Computed values

| Formula | System | Theory | ⟨d(C–C)⟩ over 3 C neighbors of the defect C [Å] | ⟨d(N–Si)⟩ over 3 Si neighbors of the defect N [Å] |
|---|---|---|---|---|
| 4H-SiC | N_C–C_Si center, 4H, q = +1, Cs symmetry | RPBE at r²SCAN's lattice | 1.531 | 1.788 |